First-principles data

hexagonal YNi3Ga2 (space group P6/mmm, no. 191), r2SCAN lattice parameters and atomic positions by r²SCAN + spin-orbit coupling -> areal ballistic conductance for transport normal to the (0001) plane 0.836 ×10¹⁵ S/m², areal ballistic conductance for transport normal to the (10-10) plane 0.255 ×10¹⁵ S/m², areal ballistic conductance for transport normal to the (11-20) plane 0.251 ×10¹⁵ S/m², areal ballistic conductance for transport normal to the (10-11) plane 0.756 ×10¹⁵ S/m²